First-principles data

Compound  Symmetry  Theory  Real relative permittivity (n² − k²) at 633 nm  Imaginary part of the dielectric function at 633 nm
orthorhombic RhRuHf2  Pmma  r2SCAN meta-GGA  1.8  14
Zn2Ga2Al3  C2/m  r2SCAN meta-GGA  -52  31
tetragonal AgMg3Ba2Ge4  P-4m2  r2SCAN meta-GGA  6.7  6.7
hexagonal GaV4C2P  P-6m2  r2SCAN meta-GGA  6.0  20
tetragonal Ni2BaSbAs  P4/nmm  r2SCAN meta-GGA  -2.3  7.9
rhombohedral Al2Zn3  R-3m  r2SCAN meta-GGA  -32  26
trigonal Zr9O2N4  P-3c1  r2SCAN meta-GGA  0.02  15
orthorhombic Cu2RhHf3  Cmmm  r2SCAN meta-GGA  -6.6  15
Ba3Pd3Al  Cmcm  r2SCAN meta-GGA  -2.3  11
BaCu4SnP2  P4/mmm  r2SCAN meta-GGA  -1.5  12
tetragonal CoMn2Cr  P4/mmm  r2SCAN meta-GGA  9.9  22
hexagonal Al3Ag2Y  P6/mmm  r2SCAN meta-GGA  4.6  32